Relaxed structures from a DFT study of interstitial H in amorphous Ga-Sn oxide (Ga:Sn = 1:1)

They can include metastable forms and reference structures, such as a clean host or a free molecule. Learned potentials proposed many of the starting structures, and made any amorphous part.

A periodic cell (Ga28HO98Sn28, charge -1), relaxed in r2SCAN:
155
Lattice="12.3987 0 0 0 12.3987 0 0 0 12.3987" pbc="T T T"
O 2.731 6.276 0.001
O 9.432 10.51 0.001
O 12.113 5.977 0.227
Sn 8.554 8.708 0.165
Sn 3.655 10.082 0.201
O 0.569 10.937 0.152
O 9.352 4.888 0.379
Ga 11.312 10.141 0.442
Ga 3.003 4.528 0.54
Sn 6.165 0.713 0.665
O 1.35 3.719 0.749
Sn 1.158 7.452 0.742
Sn 9.325 2.704 0.905
O 11.283 3.145 0.858
O 9.615 0.676 0.957
O 7.341 2.43 1.028
Ga 1.424 12.307 0.97
Ga 5.791 8.09 1.282
O 7.089 5.147 1.39
O 11.985 8.626 1.417
O 2.404 8.916 1.414
O 7.185 9.36 1.53
O 3.005 11.539 1.53
O 4.974 1.958 1.743
O 4.43 4.541 1.688
Ga 6.101 3.558 1.823
Sn 12.334 4.702 1.843
O 9.033 7.632 1.899
O 0.424 0.99 1.993
O 4.787 9.669 2.099
O 7.163 12.236 2.139
O 10.817 10.785 2.204
Sn 8.896 5.637 2.343
O 1.442 6.088 2.32
Ga 9.349 11.99 2.492
O 9.2 3.674 2.835
O 5.48 7.068 2.799
O 10.944 5.799 2.857
Sn 6.432 10.629 3.02
Ga 3.913 2.04 3.198
Sn 3.111 10.312 3.191
O 2.557 3.248 3.344
Ga 4.788 5.389 3.253
Sn 11.847 9.451 3.299
O 9.757 1.019 3.532
O 12.144 3.454 3.512
O 1.101 10.679 3.518
Sn 1.091 1.922 3.559
Sn 8.502 8.535 3.637
O 8.494 10.592 3.576
O 6.067 4.055 3.696
O 2.778 0.665 3.846
Ga 2.049 6.803 3.988
O 0.457 7.876 4.034
O 4.838 11.366 3.96
O 8.202 6.534 4.133
O 6.639 8.958 4.24
Ga 10.431 3.534 4.266
O 10.367 8.317 4.273
O 3.117 8.549 4.297
O 3.716 6.142 4.471
O 5.118 1.751 4.556
Ga 5.142 7.777 4.611
Sn 11.49 6.573 4.784
O 11.443 10.552 5.132
Ga 6.543 2.92 5.158
O 1.006 5.752 5.228
H 10.626 11.106 5.217
O 0.413 1.012 5.251
O 10.329 5.087 5.353
O 2.884 10.993 5.415
Sn 0.875 11.413 5.449
Sn 4.15 0.235 5.463
Sn 9.587 0.583 5.49
O 7.676 1.429 5.515
O 10.258 2.513 5.796
Ga 7.671 5.969 5.842
O 7.863 4.171 5.931
O 5.909 6.539 5.934
O 4.855 9.007 6.083
O 0.94 9.486 6.216
Sn 2.882 9.1 6.394
O 3.07 1.612 6.644
O 11.439 7.258 6.739
Ga 1.772 5.107 6.752
O 5.523 11.99 6.84
O 5.805 2.612 6.881
Ga 1.117 1.532 6.986
Ga 9.298 3.547 6.989
O 3.547 4.706 6.953
O 0.973 3.396 7.08
O 2.834 7.224 7.149
O 7.659 9.52 7.313
O 1.349 12.087 7.312
Sn 7.018 1.021 7.398
Ga 4.103 2.994 7.382
O 8.582 6.687 7.398
Ga 12.016 8.923 7.357
O 8.472 12.071 7.402
Sn 5.665 10.001 7.632
Sn 4.676 6.402 7.693
Ga 10.365 6.276 7.898
O 10.58 4.454 8.023
O 3.528 10.142 8.026
O 8.44 2.491 8.213
O 10.556 9.578 8.198
O 11.995 1.6 8.304
Ga 7.666 7.993 8.419
Ga 8.934 10.585 8.37
O 0.956 5.488 8.483
O 5.808 7.977 8.465
O 5.712 5.084 8.648
O 0.865 8.855 8.737
Sn 12.325 3.616 8.827
Ga 2.433 11.395 8.857
O 4.106 2.902 9.187
O 6.578 1.203 9.32
Sn 1.533 7.163 9.391
O 6.245 10.693 9.364
Ga 11.72 0.209 9.523
O 11.107 6.914 9.502
O 3.618 0.216 9.584
O 3.452 6.767 9.62
O 9.944 11.86 9.643
O 8.594 8.987 9.737
O 0.784 11.513 9.694
Ga 7.819 2.513 9.954
Ga 10.436 8.644 10.011
O 1.308 2.716 10.106
Ga 5.071 4.22 10.163
O 8.761 5.665 10.317
Sn 5.562 12.184 10.373
Sn 3.177 1.918 10.691
O 11.577 4.061 10.653
Ga 0.906 10.012 10.847
O 2.762 10.214 10.827
O 6.764 3.681 10.86
O 11.473 9.787 10.959
O 11.486 0.905 11.239
O 9.114 2.172 11.229
O 1.129 8.013 11.183
Sn 10.559 5.766 11.267
Ga 4.094 6.931 11.326
O 5.398 5.694 11.351
O 7.378 0.024 11.546
Sn 9.389 0.095 11.461
O 5.008 1.385 11.505
O 3.666 3.716 11.463
Sn 7.37 5.455 11.729
O 10.046 7.724 11.717
Sn 0.222 2.481 11.863
O 1.879 1.206 12.09
O 4.706 8.401 12.182
O 5.197 11.319 12.224
O 7.108 7.408 12.28

A periodic cell (Ga28HO98Sn28, charge -1), relaxed in HSE06:
155
Lattice="12.3987 0 0 0 12.3987 0 0 0 12.3987" pbc="T T T"
O 2.741 6.272 0.02
O 0.544 10.959 0.135
O 12.099 5.985 0.229
Sn 8.555 8.696 0.193
Sn 3.657 10.075 0.207
O 9.363 4.885 0.394
Ga 11.31 10.129 0.438
Ga 3.011 4.524 0.545
Sn 6.17 0.709 0.659
O 1.342 3.74 0.742
Sn 1.161 7.449 0.739
O 9.614 0.662 0.944
Sn 9.336 2.692 0.915
O 11.287 3.145 0.852
O 7.357 2.418 1.04
Ga 1.421 12.312 0.953
Ga 5.79 8.084 1.282
O 7.106 5.131 1.394
O 12.003 8.632 1.42
O 2.403 8.909 1.402
O 7.174 9.351 1.525
O 2.985 11.519 1.527
O 4.441 4.527 1.69
O 4.999 1.946 1.754
Ga 6.117 3.544 1.837
Sn 12.327 4.71 1.835
O 9.027 7.627 1.911
O 0.444 0.977 2.012
O 4.78 9.669 2.101
O 7.144 12.207 2.118
O 10.812 10.768 2.2
Sn 8.908 5.632 2.338
O 1.418 6.102 2.321
Ga 9.344 11.974 2.484
O 9.225 3.683 2.83
O 5.486 7.064 2.797
O 10.947 5.796 2.86
Sn 6.425 10.614 3.013
Ga 3.93 2.027 3.201
Ga 4.799 5.387 3.247
Sn 3.116 10.318 3.192
O 2.57 3.228 3.331
Sn 11.857 9.461 3.295
O 9.708 1.012 3.506
O 12.16 3.456 3.496
O 1.115 10.667 3.531
Sn 1.107 1.923 3.553
Sn 8.505 8.529 3.641
O 8.48 10.571 3.551
O 6.063 4.043 3.704
O 2.794 0.665 3.85
Ga 2.045 6.81 3.986
O 0.453 7.889 4.04
O 4.84 11.353 3.96
O 8.214 6.531 4.129
O 6.643 8.947 4.225
Ga 10.455 3.571 4.267
O 10.371 8.329 4.258
O 3.117 8.562 4.299
O 3.716 6.156 4.445
O 5.125 1.739 4.563
Ga 5.138 7.778 4.608
Sn 11.493 6.596 4.782
O 11.468 10.568 5.113
O 0.446 1.015 5.242
Ga 6.547 2.91 5.173
O 1.007 5.778 5.24
H 10.656 11.111 5.231
O 10.35 5.113 5.347
O 2.888 11.002 5.416
Sn 0.889 11.417 5.45
Sn 4.154 0.235 5.461
Sn 9.591 0.59 5.461
O 7.681 1.431 5.544
O 10.247 2.528 5.769
Ga 7.668 5.966 5.835
O 7.865 4.173 5.938
O 5.906 6.54 5.928
O 4.855 9.021 6.077
O 0.952 9.504 6.24
Sn 2.889 9.108 6.389
O 3.08 1.615 6.642
O 11.426 7.269 6.732
Ga 1.77 5.111 6.755
O 5.517 11.993 6.837
O 5.802 2.601 6.887
Ga 1.126 1.543 6.979
Ga 9.29 3.523 6.993
O 3.542 4.71 6.952
O 0.976 3.405 7.093
O 2.865 7.24 7.144
O 7.635 9.534 7.298
O 1.354 12.103 7.304
Sn 7.017 1.012 7.412
Ga 4.106 3 7.388
O 8.577 6.69 7.386
Ga 12.026 8.916 7.367
O 8.447 12.069 7.477
Sn 5.655 10.011 7.627
Sn 4.678 6.408 7.682
Ga 10.36 6.268 7.882
O 10.583 4.446 8.007
O 3.517 10.156 8.013
O 8.424 2.493 8.225
O 10.569 9.586 8.195
O 12.022 1.612 8.32
O 5.805 7.976 8.438
Ga 7.657 8.005 8.384
Ga 8.939 10.57 8.366
O 0.957 5.5 8.486
O 5.684 5.086 8.642
O 0.865 8.821 8.74
Sn 12.327 3.624 8.829
Ga 2.426 11.411 8.842
O 4.096 2.907 9.193
O 6.562 1.198 9.325
Sn 1.547 7.154 9.404
O 6.171 10.68 9.376
Ga 11.732 0.223 9.541
O 11.063 6.903 9.499
O 3.597 0.222 9.607
O 3.453 6.77 9.629
O 8.595 8.995 9.689
O 0.776 11.495 9.676
O 9.975 11.853 9.679
Ga 7.804 2.507 9.964
Ga 10.424 8.638 10.005
O 1.313 2.748 10.115
Ga 5.07 4.225 10.162
O 8.753 5.636 10.348
Sn 5.543 12.186 10.378
O 11.578 4.081 10.644
Sn 3.176 1.929 10.697
Ga 0.907 10.011 10.85
O 6.758 3.686 10.861
O 2.753 10.21 10.852
O 11.486 9.738 10.969
O 11.495 0.948 11.236
O 9.096 2.161 11.24
O 1.143 7.991 11.185
O 5.405 5.698 11.346
Sn 10.545 5.766 11.27
Ga 4.094 6.928 11.333
O 7.37 0.019 11.543
Sn 9.376 0.096 11.458
O 5 1.38 11.512
O 3.669 3.717 11.466
Sn 7.364 5.449 11.744
O 10.012 7.715 11.707
Sn 0.225 2.508 11.852
O 1.874 1.23 12.089
O 4.704 8.396 12.191
O 5.178 11.332 12.225
O 7.116 7.399 12.295
O 9.431 10.485 12.389

A periodic cell (Ga28HO98Sn28, charge -1), relaxed in r2SCAN:
155
Lattice="12.3987 0 0 0 12.3987 0 0 0 12.3987" pbc="T T T"
O 2.709 6.287 0.003
O 9.425 10.539 0.03
Sn 3.676 10.091 0.193
O 0.553 10.945 0.19
O 12.136 5.981 0.274
O 9.365 4.866 0.405
Ga 2.996 4.537 0.53
Ga 11.3 10.121 0.498
Sn 6.181 0.709 0.663
O 1.356 3.717 0.777
Sn 1.146 7.489 0.809
Sn 9.323 2.743 0.874
O 11.293 3.138 0.878
O 7.343 2.434 1.025
Ga 1.426 12.301 1.01
O 9.603 0.72 1.079
Ga 5.809 8.059 1.249
O 7.1 5.108 1.389
O 2.426 8.931 1.423
O 7.136 9.4 1.361
O 11.989 8.666 1.522
O 3.023 11.548 1.522
O 4.981 1.946 1.735
O 4.432 4.544 1.664
Ga 6.09 3.551 1.824
Sn 12.347 4.714 1.871
O 8.926 7.598 1.889
O 0.432 1.01 2.02
O 4.782 9.655 2.088
O 10.819 10.852 2.208
O 7.178 12.232 2.161
Sn 8.88 5.619 2.369
O 1.44 6.111 2.361
Ga 9.277 11.895 2.508
O 5.471 7.063 2.776
O 9.229 3.634 2.869
O 10.928 5.777 2.908
Sn 6.426 10.577 2.969
Ga 3.943 2.037 3.207
Ga 4.76 5.399 3.23
Sn 3.124 10.321 3.184
O 2.61 3.277 3.338
Sn 11.822 9.57 3.408
O 12.178 3.469 3.523
O 8.454 10.484 3.508
O 1.156 10.708 3.517
Sn 1.151 1.957 3.558
Sn 8.505 8.471 3.644
O 6.047 4.079 3.688
O 2.805 0.669 3.839
O 9.535 0.65 3.96
Ga 2.043 6.837 4.028
O 4.859 11.353 3.953
O 0.457 7.929 4.071
O 8.218 6.503 4.192
O 6.624 8.916 4.213
H 8.664 1.045 4.324
Ga 10.485 3.642 4.304
O 10.359 8.354 4.341
O 3.134 8.566 4.323
O 3.719 6.159 4.472
O 5.101 1.781 4.592
Ga 5.125 7.775 4.619
Sn 11.5 6.636 4.826
O 11.401 10.862 5.011
Ga 6.538 2.996 5.158
O 0.482 1.088 5.263
O 1.008 5.784 5.267
O 7.68 1.559 5.361
O 10.366 5.138 5.422
O 2.889 11.011 5.444
Sn 4.185 0.223 5.466
Sn 0.87 11.431 5.465
O 10.312 2.52 5.752
Sn 10.367 0.369 5.899
Ga 7.675 6.022 5.937
O 7.885 4.231 5.989
O 5.902 6.554 5.954
O 4.871 9.031 6.118
O 0.902 9.517 6.262
Sn 2.876 9.121 6.404
O 3.121 1.619 6.654
Ga 1.796 5.153 6.791
O 11.437 7.279 6.799
O 5.603 11.979 6.832
O 5.858 2.647 6.903
Ga 1.192 1.57 7.008
Ga 9.345 3.539 6.953
O 3.566 4.716 6.973
O 1.013 3.425 7.125
O 2.847 7.231 7.122
O 8.657 12.094 7.071
Sn 7.138 1.042 7.226
O 1.379 12.129 7.332
Ga 4.147 3.004 7.383
Ga 12.017 8.925 7.432
O 8.576 6.774 7.489
O 7.719 9.631 7.595
Sn 4.677 6.425 7.7
Sn 5.643 10.006 7.699
Ga 10.351 6.288 7.948
O 3.505 10.155 8.04
O 10.579 4.465 8.052
O 8.524 2.435 8.17
O 11.995 1.642 8.322
O 10.504 9.517 8.287
Ga 9.089 10.751 8.257
O 0.968 5.51 8.53
O 5.829 7.987 8.473
Ga 7.678 8.037 8.619
O 5.713 5.115 8.664
O 0.868 8.861 8.789
Sn 12.334 3.644 8.855
Ga 2.421 11.406 8.88
O 6.732 1.046 9.203
O 4.137 2.877 9.188
Ga 11.715 0.244 9.523
Sn 1.496 7.17 9.49
O 6.053 10.567 9.514
O 3.611 0.227 9.603
O 3.434 6.808 9.633
O 11.127 6.918 9.556
O 9.889 11.927 9.605
O 0.757 11.523 9.697
Ga 7.853 2.433 9.903
O 1.302 2.701 10.132
Ga 5.086 4.197 10.149
Ga 10.444 8.622 10.106
O 8.549 8.81 10.095
O 8.795 5.688 10.362
Sn 5.578 12.215 10.354
Sn 3.18 1.916 10.704
O 11.591 4.071 10.692
O 6.809 3.65 10.78
O 2.739 10.235 10.841
Ga 0.885 10.053 10.892
O 11.442 9.845 10.985
O 9.128 2.145 11.231
O 11.469 0.871 11.269
Sn 10.582 5.777 11.324
Ga 4.101 6.91 11.335
O 1.071 8.048 11.25
O 5.389 5.643 11.363
Sn 9.418 0.078 11.536
O 5.074 1.438 11.457
O 3.65 3.718 11.453
O 7.403 0.032 11.555
Sn 7.37 5.408 11.724
Sn 0.23 2.471 11.895
O 10.149 7.726 11.86
O 1.882 1.196 12.111
O 4.708 8.398 12.161
O 5.181 11.385 12.236
O 7.085 7.335 12.277
Sn 8.492 8.709 12.391

A periodic cell (Ga28HO98Sn28, charge -1), relaxed in HSE06:
155
Lattice="12.3987 0 0 0 12.3987 0 0 0 12.3987" pbc="T T T"
O 2.723 6.282 0.025
O 9.43 10.525 0.004
Sn 3.681 10.084 0.194
O 0.536 10.958 0.175
O 12.129 5.982 0.275
O 9.38 4.853 0.421
Ga 3.002 4.529 0.535
Ga 11.302 10.106 0.493
Sn 6.187 0.706 0.659
O 1.349 3.73 0.769
Sn 1.154 7.484 0.806
Sn 9.331 2.738 0.876
O 11.298 3.131 0.872
O 7.357 2.425 1.033
Ga 1.427 12.3 0.99
O 9.595 0.711 1.08
Ga 5.817 8.056 1.244
O 7.14 9.392 1.349
O 7.118 5.09 1.389
O 2.433 8.922 1.413
O 12.015 8.668 1.522
O 3.01 11.528 1.512
O 5.006 1.935 1.745
O 4.442 4.53 1.666
Ga 6.103 3.54 1.834
Sn 12.343 4.715 1.863
O 8.912 7.58 1.886
O 0.45 0.992 2.03
O 4.784 9.657 2.082
O 7.163 12.211 2.148
O 10.808 10.823 2.203
Sn 8.895 5.612 2.366
O 1.42 6.12 2.364
Ga 9.281 11.883 2.514
O 5.477 7.064 2.769
O 9.25 3.638 2.864
O 10.934 5.77 2.907
Sn 6.422 10.566 2.959
Ga 3.957 2.029 3.207
Ga 4.773 5.403 3.22
Sn 3.132 10.321 3.177
O 2.616 3.255 3.324
Sn 11.838 9.569 3.402
Sn 1.164 1.949 3.547
O 12.191 3.463 3.506
O 8.441 10.467 3.486
O 1.177 10.69 3.526
Sn 8.506 8.463 3.625
O 6.042 4.069 3.692
O 2.822 0.668 3.833
O 9.515 0.625 3.973
Ga 2.038 6.835 4.029
O 4.856 11.335 3.952
O 0.458 7.934 4.084
O 8.227 6.503 4.188
O 6.63 8.907 4.191
H 8.653 1.022 4.33
Ga 10.505 3.653 4.302
O 10.361 8.348 4.303
O 3.149 8.581 4.327
O 3.72 6.171 4.444
O 5.106 1.772 4.597
Ga 5.121 7.786 4.612
Sn 11.499 6.65 4.82
O 11.429 10.833 4.993
O 0.517 1.088 5.248
Ga 6.538 2.995 5.168
O 1.008 5.802 5.283
O 7.676 1.564 5.385
O 10.385 5.15 5.409
Sn 4.184 0.223 5.458
O 2.887 11.028 5.452
Sn 0.871 11.428 5.463
O 10.299 2.532 5.742
Sn 10.365 0.382 5.915
Ga 7.668 6.031 5.931
O 5.896 6.568 5.95
O 7.881 4.244 5.998
O 4.883 9.062 6.115
O 0.923 9.529 6.291
Sn 2.892 9.142 6.399
O 3.126 1.62 6.652
Ga 1.787 5.146 6.797
O 11.415 7.293 6.787
O 5.597 11.99 6.827
O 5.848 2.65 6.904
Ga 1.194 1.575 6.995
Ga 9.333 3.531 6.954
O 3.556 4.725 6.975
O 1.01 3.427 7.143
O 2.882 7.261 7.124
O 8.649 12.12 7.101
Sn 7.124 1.049 7.236
O 1.368 12.141 7.325
Ga 4.14 3.011 7.386
Ga 12.019 8.922 7.435
O 8.568 6.784 7.485
O 7.713 9.663 7.624
Sn 4.679 6.439 7.691
Sn 5.638 10.022 7.7
Ga 10.344 6.288 7.936
O 10.581 4.464 8.037
O 3.499 10.176 8.033
O 8.503 2.445 8.178
O 12.009 1.652 8.342
O 10.505 9.526 8.289
Ga 9.104 10.77 8.256
O 5.831 7.999 8.45
O 0.966 5.521 8.534
Ga 7.674 8.055 8.61
O 5.686 5.127 8.659
O 0.852 8.831 8.798
Sn 12.329 3.649 8.86
Ga 2.411 11.429 8.861
O 6.719 1.046 9.208
O 4.127 2.884 9.192
Ga 11.723 0.254 9.539
Sn 1.514 7.167 9.493
O 6.008 10.582 9.513
O 3.591 0.235 9.623
O 3.436 6.809 9.643
O 11.085 6.907 9.555
O 9.902 11.924 9.629
O 0.75 11.51 9.685
Ga 7.843 2.429 9.913
O 1.301 2.728 10.142
Ga 5.085 4.202 10.146
Ga 10.437 8.613 10.104
O 8.544 8.785 10.102
O 8.788 5.663 10.399
Sn 5.561 12.223 10.361
Sn 3.176 1.928 10.707
O 11.585 4.082 10.685
O 6.804 3.656 10.777
Ga 0.889 10.049 10.892
O 2.734 10.231 10.862
O 11.457 9.805 10.992
O 9.114 2.131 11.242
O 1.09 8.024 11.25
O 11.467 0.896 11.272
Sn 10.572 5.776 11.332
Ga 4.101 6.905 11.344
O 5.393 5.643 11.361
Sn 9.409 0.076 11.543
O 5.064 1.433 11.465
O 3.651 3.717 11.453
O 7.399 0.033 11.554
Sn 7.362 5.401 11.738
Sn 0.23 2.487 11.887
O 10.135 7.717 11.865
O 1.873 1.214 12.105
O 4.708 8.393 12.167
O 5.171 11.395 12.236
O 7.088 7.326 12.282
Sn 8.487 8.701 12.38
